Computed values

Calculations on the (110) surface of Ni$_{2}$Sc$_{3}$Mg [P4/mmm] (8.9 Å thick) with DFT-LDA yield a density of states N(E) averaged over approximately E$_{F}$ ± 0.2 eV of 0.843 states/eV per atom.
Calculations on the (110) surface of Ti$_{4}$HfN$_{5}$ [I4/mmm] (6.4 Å thick) with r²SCAN yield a density of states N(E) averaged over approximately E$_{F}$ ± 0.2 eV of 0.398 states/eV per atom.
With GGA-PBEsol, we obtain for ZrHf$_{2}$C$_{2}$N [P3m1] a density of states N(E) averaged over approximately E$_{F}$ ± 0.2 eV of 0.169 states/eV per atom, a Voigt–Reuss–Hill shear modulus of 195.1 GPa, a Young's modulus E in the Hill approximation of 466.2 GPa, an elastic constant C$_{11}$ of 512.2 GPa, an elastic constant C$_{12}$ of 123.1 GPa and an elastic constant C$_{13}$ of 132.7 GPa.
With r²SCAN, we obtain for Ti$_{2}$Zr$_{3}$Mg [P4/mmm] a density of states N(E) averaged over approximately E$_{F}$ ± 0.2 eV of 1.008 states/eV per atom.
Calculations on a (11$\bar{2}$0) slab of palladium monoselenide (ca. 11 Å thick) with mBEEF yield a density of states N(E) averaged over approximately E$_{F}$ ± 0.2 eV of 0.433 states/eV per atom.
With r2SCAN+rVV10+SOC, we obtain for Zr$_{2}$HfC$_{3}$ [P$\bar{3}$m1] a density of states N(E) averaged over approximately E$_{F}$ ± 0.2 eV of 0.126 states/eV per atom.
Calculations on the (101) surface of Co$_{4}$LaCaP$_{4}$ [P4/mmm] (3.5 Å thick) with GGA-PBEsol yield a density of states N(E) averaged over approximately E$_{F}$ ± 0.2 eV of 0.803 states/eV per atom, a spin polarization near the Fermi level of -29.91 % and a largest on-site spin moment of 0.794 Bohr magnetons.
With HSE12s, we obtain for Al$_{4}$Ni$_{3}$Ru$_{2}$Ti [P4mm] a density of states N(E) averaged over approximately E$_{F}$ ± 0.2 eV of 0.299 states/eV per atom.